DFT results

At the PET-OMAD-S (machine-learned potential) level, W₄Os₈Ga₃Sn in I4/mmm, tetragonal (remark: doubtful: the cell and its end members may not have kept one structure) shows a formation energy referenced to the P4/mmm phases of WOs₂Ga and WOs₂Sn of 14.97 meV/atom.